At the DD-r2SCAN level, Co on Mg's site in MgO (Fm-3m) (net spin 0 μB at charge +1 and 1 μB at charge 0, in a metastable form at charge 0) (remark: the spin is unsure; a lower electronic state was found; such values missed their lab check) shows an energy released on relaxing charge state +1 from the equilibrium geometry of charge state 0 to its own of 1.72 eV, a Huang–Rhys factor in charge state +1, starting from the geometry of charge state 0 of 23, an effective phonon frequency ħΩ for charge state +1 in the +1/0 configuration coordinate diagram of 70 meV, an energy released on relaxing charge state 0 from the equilibrium geometry of charge state +1 to its own of 1.89 eV, a Huang–Rhys factor in charge state 0, starting from the geometry of charge state +1 of 26 and an effective phonon frequency ħΩ for charge state 0 in the +1/0 configuration coordinate diagram of 70 meV.
At the hybrid DFT (HSE06) level, a tellurium-site vacancy in zincblende ZnTe (spin magnetic moments of 0 and 1 μB in charge states +2 and +1, respectively) (remark: one charge is never the lowest (negative U); one vibration describes it poorly; such barriers missed their lab check, and real ones can be far lower) shows a ΔEb for e⁻ capture (Marcus), initial charge state +2 of 0.00 eV, a classical hole capture barrier at charge +1 from the configuration coordinate diagram of 0.10 eV and a nonradiative hole capture barrier in the Marcus approximation, charge state +1 before capture of 0.19 eV.
According to HSE06 on r2SCAN+rVV10 geometries, layered hexagonal (held flat) GaN with Sr on 12.5% of the cation sites and Ge on 12.5% of the cation sites (stress-free, one quasi-random Ga36Sr6Ge6N48 cell) (remark: this method missed its lab check) has a calculated band-gap energy (counting any defect levels) of 1.92 eV.
According to HSE06 on r2SCAN geometries, an O atom (bonded to 4 In at 2.23 to 2.31 Å) in amorphous phase of In-Ga-Zn-O with 4:1:1 cation stoichiometry (pristine, quenched model 7) (remark: such values missed their lab check; a learned potential made the glass) has a ¹⁷O NMR quadrupolar coupling parameter C_Q of -2.10 MHz.
At the B2GP-PLYP-D3(BJ)//ωB97X-D3(BJ) level, the gas-phase dissociation Ti(MeCp)H3 → TiH3 + MeCp (remark: not checked against measurements) shows a D_0 of 4.17 eV.
According to DFT-LDA, a bilayer of GaSe-type GaInS2 (S-In-Ga-S from the bottom) on SnSe2 in AbC BccB stacking (stacking listed bottom to top, anions in uppercase, layers strained to a common in-plane lattice constant) (remark: not checked against measurements) has an energy relative to AbC AbbA stacking of 5.55 meV per unit cell, a spacing of the atomic planes bounding the van der Waals gap of 2.910 Å, a potential step ΔV (upper minus lower vacuum) of 306.5 mV, an interlayer shear mode (SM) frequency for rigid layers of 15.3 cm-1 and an ω_LBM (rigid layers) of 29.1 cm-1.
According to r2SCAN molecular dynamics, one impact of a neutral 25 eV Ar atom on Si(111) with a monolayer of Cl in on-top sites (one per top-layer Si) (along the normal, straight-in line passing 1.72 Å from Cl (z = +2.1 Å) and 1.72 Å from Si (z = 0), z from the top, slab at 0 K, depth convention positive below the host's highest atom) (remark: one trajectory, not a mean) has a depth of the incident particle at 210.6 fs of -5.10 Å.
According to optB88-vdW//rev-vdW-DF2, H2* dissociation to 2 H* on Mo(321) + 1.8 PhEt/nm² (1.67 nm² cell, PhEt: ethylbenzene) (remark: not checked against measurements; it may split as it lands) has a reaction energy with each species adsorbed separately of -1.21 eV.
At the PBEsol on r2SCAN geometries level, vacancy-assisted beryllium migration in ScAl (Pm-3m) (Al sublattice, paired with V_Al, rich limits at the elemental references or the onset of spontaneous vacancy formation, other compounds not considered) (remark: the same calculation in r2SCAN missed its lab check; the whole cell distorts, so it may depend on the cell's size; an upper bound; diffusion in real samples may be far faster) shows a diffusion activation energy at the equilibrium vacancy concentration under Sc-rich conditions of 3.23 eV and a diffusion activation energy at the equilibrium vacancy concentration under Al-rich conditions of 4.16 eV.
According to DFT (r2SCAN), an O atom (neighbours Ga at 1.86 Å (which has 4 O), Ga at 1.94 Å (5 O), In at 2.23 Å (3 O); 2.61 Å from the defect) at an O vacancy with one H 2.6 Å away (charge -1; as H on metal; the missing O was bonded to 3 In; the metals nearest to the vacant site are In at 1.6 Å, In at 2.2 Å, In at 2.5 Å, In at 2.8 Å and Ga at 3.0 Å) in a-InGaO (In:Ga = 3:1) (remark: such values missed their lab check; a learned potential made the glass; it may ionize in a larger cell; metals trap two of the electrons, and in HSE06 such forms are almost never as stable as charge +1) has a ¹⁷O NMR quadrupolar coupling parameter C_Q of 4.92 MHz and an electric field gradient asymmetry parameter of 0.28.
According to DFT (r2SCAN), the 12 non-hydroxyl O atoms (those within 4 Å of the defect) at interstitial H (charge -1; as a hydroxyl; nearest metals Zn at 2.4 Å, Zn at 2.4 Å, Zn at 2.7 Å, Zn at 2.8 Å and Zn at 2.9 Å) in a-InZnO (In:Zn = 1:3) (remark: not checked against measurements; a learned potential made the glass; it may ionize in a larger cell; metals trap two of the electrons, and in HSE06 such forms are almost never as stable as charge +1; includes a lasting rearrangement of the glass; without the cell's charged background, about 0.2 eV higher per unit of positive charge) has an average initial-state O 1s core-level binding energy shift relative to the same atoms in the defect-free structure of -0.09 eV.
At the rev-vdW-DF2//r2SCAN+rVV10 level, the reaction H2O → OH* + H* (dissociative adsorption) on clean Cu(111) (0.88 nm² slab cell) (remark: not checked against measurements) shows an E_ads before reaction (negative = bound) of -0.29 eV, a reaction energy ΔE, separated reactants → product of -0.15 eV and an energy change from the separated reactants to the product, at the best site located of -0.22 eV.
According to rev-vdW-DF2, the reaction Ru(EtCp)2* + H* → Ru(EtCp)* + EtCpH* on Al/Ru-terminated RuAl(110) (EtCpH: 1-ethylcyclopentadiene) (remark: this method missed its lab check; the path may rise further; only an estimate, as no saddle converged) has an ETS − EIS, with the reactants adsorbed separately as the initial state of 2.03 eV.
According to r2SCAN on r2SCAN+rVV10 geometries, a surface Si atom (bonded to 3 N and H; 0.4 Å below the adsorbate-free surface's top heavy atom) beside intact adsorbed SiH3(NiPr2) on clean (0001) surface of β-Si3N4 (adsorbate coverage of 0.67 per nm²) (remark: the surface is metastable, as it has a lower form; at best metastable, as a reacted form is lower) has a ground-state Bader charge of Si of 2.96 e and a Q_Bader of Si (final state, incl. core-hole charge) of 2.71 e.
At the RPBE//rev-vdW-DF2 level, the reaction Cu(hfac)(vtms)* → Cu(hfac)* + vtms* on Al-terminated θ-CuAl2(001) precovered with 13.7 H per nm² (1.83 nm² cell, hfac: hexafluoroacetylacetonate, vtms: vinyltrimethylsilane, SiC5H12) (remark: the barrier may be far too high, as the path may not begin at the reactant's lowest pose; the saddle has no imaginary mode on a rigid slab; the surface itself rearranges; the layer rearranges into a higher form than its reference, and a lower one may exist; may include a further rebuilding of the surface; it binds differently on the clean surface; the clean surface's value is doubtful; further bonds break past the saddle) shows a transition-state energy relative to that on the clean surface, both referenced to the gas phase of 2.10 eV.
At the hybrid DFT (HSE06) level, a near-interface V_C at SiO2/4H-SiC(11-20) (distance to interface 1: 6.9 Å, within 4H-SiC, site coordination: 4 Si) (remark: one site in one model; this method missed its lab check) shows a Fermi level above the amorphous SiO2 VBM at which charge states +1 and 0 have equal formation energy of 4.00 eV, an EC − Et (+1/0, a-SiO2) of 3.47 eV, an Et − Ev (0/-2), 4H-SiC of 2.75 eV, a thermodynamic charge-transition level ε(0/-2) below the conduction-band minimum of 4H-SiC of 0.39 eV, a Fermi level above the amorphous SiO2 VBM at which charge states 0 and -2 have equal formation energy of 5.13 eV and an EC − Et (0/-2, a-SiO2) of 2.35 eV.